DFT results

HfTaMn2 [P4/mmm, No. 123], Zr_Hf center, substitution level 1/8 / DFT (r2SCAN) / DOS near EF (about ±0.4 eV): 0.754 states/eV per atom / spin polarization near the Fermi level: -49.23 % / total spin moment per cell: 4.263 μB / maximum local spin moment: 0.542 μB